First-principles data

| compound | space group | system | theory | remark | result |
|---|---|---|---|---|---|
| reconstructed amorphous Al₂O₃ with OH, plus 3.6 HCl per nm² | - | recoil ejection of Cl from the surface, kick along the outward normal to the Cl atom, which has no covalent bonds to the surface and is outermost, 1.11 nm² cell at 0 K, one trajectory after a recoil of 6.957 eV | r²SCAN molecular dynamics | a learned potential made the glass | backward pull on the Cl atom 8.68 fs into the trajectory 1.12 eV/Å; backward pull on the Cl atom 17.68 fs into the trajectory 1.35 eV/Å; backward pull on the Cl atom 26.68 fs into the trajectory 1.30 eV/Å; backward pull on the Cl atom 35.68 fs into the trajectory 1.21 eV/Å; backward pull on the Cl atom 46.18 fs into the trajectory 1.15 eV/Å; backward pull on the Cl atom 56.68 fs into the trajectory 1.00 eV/Å |
| α-BeO | - | Fe_Be defect | DD-RSH-CAM | the carriers may be the host's own; a charge may not be stable; a further charge may be stable; this method missed its lab check | max. stable charge state q 3 e |
| gas-phase dissociative ionization e⁻ + SiF(NMe2) → SiF + NMe2⁺ (rearranged) + 2 e⁻ | - | - | B2GP-PLYP-D3(BJ)//ωB97X-D3(BJ) | not checked against measurements | thermochemical reaction threshold ΔE(0 K) 9.91 eV |
| amorphous In-Zn oxide (In:Zn = 5:1) | - | In atom (bonded to 6 O; 2.44 Å from the defect) at an O vacancy holding one H (charge +1; as H on metal; the missing O was bonded to 4 In; nearest metals In at 2.0 Å, In at 2.4 Å, In at 2.4 Å, In at 2.9 Å and In at 3.4 Å) | r2SCAN | not checked against measurements; a learned potential made the glass; without the cell's charged background, about 0.2 eV higher per unit of positive charge; with the core hole its sign may differ | In 1s binding energy shift in the initial-state approximation, relative to the In mean in the pristine film 0.17 eV; ΔEB(In 1s, initial state) with respect to the same site in the defect-free cell 0.10 eV |
| amorphous In-Zn oxide (In:Zn = 1:3) | - | O atom (bonded to 2 In and 2 Zn; to 2 In and 1 Zn without the defect; 2.88 Å from the defect) at interstitial H (charge -1; as H on metal; nearest metals In at 1.8 Å, Zn at 2.5 Å, Zn at 2.6 Å, Zn at 2.7 Å and Zn at 3.2 Å) | HSE06 on r²SCAN geometries | such values missed their lab check; a learned potential made the glass; usually not the lowest form at this charge; the sign means little, as η is near 1 | ¹⁷O QCC (C_Q) -1.94 MHz |
| an N dangling bond (backed by three Ga) near the interface of Al2SiO5 on GaN(0001) | - | 1.0 Å into the GaN from interface 2, the N face, (000-1), of GaN against Al2SiO5, total charge 0, reaction: N-H → bare N + H on a nearby anion | HISS | one path at one site in one model; the products have a lower arrangement; not checked against measurements | back-reaction barrier, Eb,rev 0.11 eV; ΔE_rxn 1.82 eV |
| β-Si3N4(0001) with 6.0 F and 6.0 NH per nm² | - | Al atom (bonded to 3 C, and to F of the surface) of intact adsorbed AlMe3, coverage 0.67 per nm² | PBEsol ΔSCF on r²SCAN+rVV10 geometries | its lab check passed, but had no case like this; its calibration, in a metal, may not carry over; at best metastable, as a reacted form is lower | EB(Al 2p3/2) (adsorbate-free surface E_vac = 0, calibrated to one experimental line) 77.83 eV |
| amorphous-phase In₂O₃ | - | In atom (with a share of the trapped electrons; neighbours O at 2.15, 2.15, 2.18, 2.21 and 2.45 Å; nearest metal In at 2.86 Å; 2.67 Å from the defect) at interstitial H (charge -1; as a hydroxyl; nearest metals In at 2.4 Å, In at 2.5 Å, In at 2.7 Å, In at 2.9 Å and In at 2.9 Å) | r2SCAN | such values missed their lab check, which had only other elements; a learned potential made the glass; it may ionize in a larger cell; metals trap two of the electrons, and in HSE06 such forms are almost never as stable as charge +1; includes a lasting rearrangement of the glass | indium-115 quadrupolar coupling C_Q 223 MHz; electric-field-gradient (EFG) asymmetry η 0.12 |
| A-La₂O₃ | - | Si_La defect, charge 0, spin 1/2, about Cs symmetry, nucleus: La with 7 O at 2.35 to 2.74 Å, 8.64 Å from the atom with the most spin | DD-PBE0 on HSE06 geometries | hardly checked against measurements for such a metal; this charge is never the stable one; probably depends on the cell's size; the orbital term is left out, and may be large; the isotropic part lacks core polarization | isotropic part of the ¹³⁹La hyperfine tensor 12.7 MHz; anisotropic ¹³⁹La hyperfine coupling constant b (A∥ = a + 2b) -0.25 MHz |
| α-cristobalite SiO2(101) with 4.9 single silanols per nm² | - | reaction O-H* + TiCp(NMe2)3 → O-Ti(C5H5)(NMe2)2* + HNMe2 (first ligand exchange), 1.63 nm² cell | r²SCAN+rVV10 | this method missed its lab check on barriers; a barrierless path may exist; a higher saddle may lie on the way; the saddle covers only a later part of the step; the saddle covers only part of the step | E(TS) − E(adsorbed products) 0.26 eV |
| one P atom on free-standing h-BN monolayer with a four-atom pore (one N plus its three neighbours removed) lined by 6 substitutional O | - | at its landing site | rev-vdW-DF2 on r²SCAN+rVV10 geometries | - | total m_spin 3 μB |
| clean NiSi(010) (Pnma setting, b the shortest axis) | - | N atom (in C2H6N; bonded to 2 C, and to Si of the surface) of reacted Sn(NMe2)4 (split into C6H18N3Sn (on Ni and Si) and C2H6N (on Si)), adsorption density 0.44 nm⁻² | r²SCAN on r²SCAN+rVV10 geometries | the thin slab distorts; the surface is metastable, as it has a lower form; other products may be lower | net Bader charge of the nitrogen atom in the ground state -1.52 e; Q_Bader of N (final state, incl. core-hole charge) -1.34 e; change in adsorbate Bader electron population from the ground state to the core-hole state (overestimates electron transfer) 0.43 |
| cyclo[CCHCHCHCH]* on Si/Ti-terminated Ti₅Si₃(0001) | - | - | rev-vdW-DF2 | the program warned about an electronic state | closest C(ads)–Ti(surf) contact 2.20 Å; r_max(C–C), adsorbate-internal bonds 1.45 Å; r_max(C–H), adsorbate-internal bonds 1.10 Å |
| exit-channel complex of the gas-phase protolysis Sc(N(CH₃)₂)3 + HI ⟶ Sc(N(CH₃)₂)2I + HN(CH₃)₂ | - | multiplicity = 1 | PBE0-D3(BJ)//ωB97X-D3(BJ) | not checked against measurements | enthalpy change from the free reactants at 298 K -261.1 kJ mol⁻¹ |
| a single Ta adatom at an A step (with a square microfacet) of Pd(111) | - | - | PBEsol | the same calculation in r2SCAN+rVV10 missed its lab check on metal adatoms; the adatom is metastable, as it's lower once it enters or rearranges the surface | Ead at the lower side of the step edge (isolated-atom reference, negative = stable) -9.820 eV |
| scandium- and molybdenum-codoped HfO₂, space group Pbcn (No. 60), cation-site fractions 6.25% Sc and 3.12% Mo | - | σ = 0, single SQS configuration, Hf₂₉Sc₂MoO₆₄ | r²SCAN+rVV10 | not checked against measurements | energy difference from the polar Pca2_1 phase, E − E(Pca2_1) 55.3 meV per formula unit |
| hexagonal GaN | - | nearest-neighbor Li_Ga–Hᵢ pair, charge 0, spin 1/2, about Cs symmetry, nucleus: N with 4 Ga at 1.94 to 1.96 Å, 3.0 Å from the atom with the most spin, mean of 2 alike | PBEsol on HSE06 geometries | - | ¹⁴N isotropic hyperfine coupling constant 2.27 MHz; nitrogen-14 anisotropic hyperfine parameter (A∥ − a)/2 2.73 MHz; ¹⁴N quadrupole coupling constant e²qQ/h 0.23 MHz; net spin within the atom's Voronoi cell 0.052 electrons |
| the reaction Mo(CH2CHCH2)Cp(CO)2* → Mo(CH2CHCH2)(CO)2* + (Cp)* on Mo(321) precovered with 6.6 CO per nm² | - | 1.67 nm² cell | rev-vdW-DF2 | this method missed its lab check on clean surfaces' barriers; the barrier may be far too high, as the path may not begin at the reactant's lowest pose; the path may rise further; any barrier to entering the layer is left out; only an estimate, as no saddle converged | energy of the activated complex relative to the reactant in the gas phase -0.67 eV |
| amorphous In-Zn oxide (In:Zn = 2:1) | - | O atom (bonded to 1 In and 3 Zn; 3.19 Å from the defect) at an O vacancy (charge +2; the missing O was bonded to 4 In; nearest metals In at 2.3 Å, In at 2.4 Å, In at 2.5 Å, In at 2.8 Å and Zn at 3.4 Å) | r2SCAN | such values missed their lab check; a learned potential made the glass | ¹⁷O QCC (C_Q) -2.78 MHz; electric-field-gradient (EFG) asymmetry η 0.50 |
| aqueous cleavage of the Si-Sb bond of SiF3-SbH2 (a cluster model of antimony-doped silicon) by F⁻ | - | 1 M etchant, 3 more waters treated explicitly, associative channel | LC-ωPBE-D3(BJ)/SMD//B3LYP-D4 | this method missed its lab check; the change with temperature is unreliable; rough, as its top isn't a saddle | per-bond log10 TST rate (rate in s⁻¹) for 1 M etchant at T = 80 °C 6.2 |
| HfZrO4 | Pc | N on O's site next to Y on Zr's site, polar orthorhombic phase, Hf and Zr in alternate (001) planes, charge 0, on the O site with 2 Hf at 2.04 to 2.13 Å and 1 Zr at 2.17 Å | r2SCAN | - | Bader atomic charge at a single Hf site (distance to defect centre: 2.8 Å) 2.61 e; Bader atomic charge at a single Zr site (distance to defect centre: 3.1 Å) 2.65 e; Bader atomic charge at a single O site (distance to defect centre: 3.1 Å) -1.36 e; Bader atomic charge at a single O site (distance to defect centre: 3.3 Å) -1.33 e; Bader atomic charge at a single O site (distance to defect centre: 3.5 Å) -1.34 e; Bader atomic charge at a single O site (distance to defect centre: 3.8 Å) -1.32 e |
| nitrogen substituting for oxygen near the interface of amorphous Al₂O₃ on amorphous InGaZnO₄ | - | at a depth of 1.4 Å in amorphous Al₂O₃ from interface 2, 3-fold coordinated by Al | HSE06 | one site in one model; a metastable level; not converged with the cell's size; this method missed its lab check | Et − Ev (+2/+1), a-InGaZnO₄ 1.22 eV; EC − Et (+2/+1, a-InGaZnO₄) 1.41 eV; Et − Ev (+2/+1), a-Al₂O₃ 1.03 eV; EC − Et (+2/+1, a-Al₂O₃) 4.40 eV |
| 2×1-reconstructed silicon (100) surface with each dimer capped by one NH₂ and one H, every NH₂ at the same end along the row | - | reaction N-H* + SiH3(NiPr2) → N-SiH3* + HNiPr2 (first ligand exchange), slab area 1.18 nm² per cell | rev-vdW-DF2//r²SCAN+rVV10 | r2SCAN+rVV10 missed its lab check on barriers | reaction barrier with respect to the adsorbed initial state 0.74 eV; TS energy relative to isolated reactants 0.30 eV; E(TS) − E(adsorbed products) 1.16 eV; overall activation energy (maximum energy increase from any state to any later state, including desorption) 0.74 eV |
| *CHNH → *HCN + *H on NiAl(100) (Al-terminated) | - | - | harmonic transition-state theory on optB88-vdW//rev-vdW-DF2 | the same calculation in rev-vdW-DF2 missed its lab check on barriers | log10(k1/s⁻¹), forward step, T = 200 °C -6.3; log10(k1/s⁻¹), forward step, T = 300 °C -2.8; log10(k1/s⁻¹), forward step, T = 400 °C -0.3; 300 °C reverse rate constant per site at unit coverages, log10(k/s⁻¹) -1.7 |